compound	functional	work of separation [J/m²]	shortest distance across [Å]	interface dipole [eV]
hexagonal BN(0001)/hexagonal AlN(10-10) junction	r2SCAN+rVV10	0.521	1.64	-0.0889
rhombohedral RbHoO2(0001)/hexagonal BN(0001) junction	r2SCAN+rVV10	0.190	3.68	-0.0539